cubic Cs2NaInH6 [Fm-3m, #225], P = 1.5 GPa / OFR2 / volume 15.8 Å³ per atom
Pt5Zn3 [R-3m] / optB88-vdW / volume 15.1 Å³ per atom
monoclinic ScInAl2N4 [P2/m, #10] / optB86b-vdW / volume 10.2 Å³ per atom
orthorhombic Fe8SbAs2P [Imm2, #44] / HSE (remark: doubtful: the cell isn't fully relaxed) / DOS within ~0.4 eV of EF 0.311 states/eV per atom / spin polarization near EF -20.70 % / largest local spin magnetic moment μ_spin 3.510 μ_B / mixing energy relative to Fe4SbAs and Fe4AsP in the Imma structure 23.04 meV/atom
trigonal Pb2SnS2Te [P-3m1, #164], under uniaxial strain of +2.4% in the [0001] direction / r²SCAN / volume 28.7 Å³ per atom
rhombohedral LaPd2Cd [R-3m, #166] / r²SCAN / ΔEf -0.72 eV/atom
InSnI2Br [Cm] / PET-MAD-S 1.6 (machine-learned potential) / ΔEf -0.73 eV/atom
tetragonal LiCa2NTe [P4/mmm, #123] / optB88-vdW / volume 20.4 Å³ per atom